First-principles data

Formula	Space group	Functional	Shear modulus [GPa]	Young's modulus [GPa]
KYSn4S10	C2/m, No. 12	r²SCAN+rVV10	17	44
Mo4CP2	Pbam, No. 55	r2SCAN	97	258
Zn2P2S6	C2/m, No. 12	r²SCAN+rVV10	21	52
Fe3Ni	Fm-3m, No. 225	r2SCAN	91	235
Li4AsN3	Ibca, No. 73	r2SCAN	79	186
CsV2F6	Imma, No. 74	r²SCAN+U	28	72
Ni2Pd6B	Pmmm, No. 47	PBEsol	53	147
Ca2FeCu2ZnAs4	P3m1, No. 156	r2SCAN	29	76
MnPtS4	Imma, No. 74	r2SCAN	30	77
ZnAl2Se4	P-42c, No. 112	r2SCAN	13	31
La2CoBi4	P-4m2, No. 115	r2SCAN	32	81
MnTiO4	I41md, No. 109	r2SCAN	120	309
NiCo5O12	C2/m	r²SCAN+U+rVV10	46	117
NiMo2N3	P63/mmc, No. 194	r2SCAN	135	351
Mn2BiSb	P4mm	r2SCAN	8	20
Tl3SrBiTe4	Cm, No. 8	r²SCAN+rVV10	7	19